First-principles data

crystal, space group, functional, width of the hyperbolic range of photon energy [eV], chroma C*, lightness L*, redness a*, yellowness b*, least plasma energy over polarisations [eV]
Y5GaTe4, "I4/m, tetragonal", r2SCAN+rVV10, 0.00, 6, 64, -1, 5, 3.33
TaNb3Te8, "P-6m2, hexagonal", r2SCAN, 0.00, 7, 70, -4, 6, 0.62
yttrium nickel borocarbide, "I4/mmm, tetragonal", r2SCAN, 0.00, 4, 76, 4, -2, 4.34
D8m pentatungsten trisilicide, -, r2SCAN, 0.00, 5, 77, 4, 2, 3.51
Sc4BiS2, "Cmcm, orthorhombic", r2SCAN, 0.00, 11, 71, 3, 11, 1.76
Sc2Rh5P2, "P4/mmm, tetragonal", r2SCAN+rVV10, 0.00, 6, 80, 6, 1, 3.40
Bi5Se8, "F-43m, cubic", r2SCAN, 0.00, 9, 67, 3, -8, 0.71
Ti4CoAg, "P4/mmm, tetragonal", r2SCAN, 0.00, 3, 81.6, -1, 2, 2.60
Mg9Ag11In4, "Cmmm, orthorhombic", r2SCAN, 0.00, 0.0, 90, 0.00, 0.0, 4.63
ZrTi2O, Cmmm, r2SCAN, 0.00, 3, 80, 0.00, 2, 3.29
dihafnium sulfide, "P63/mmc, hexagonal", r2SCAN, 0.00, 3, 76, 1, 3, 2.98
MnCo5Ga2, "I4/mmm, tetragonal", r2SCAN, 0.00, 7, 79, 0.00, 7, 5.05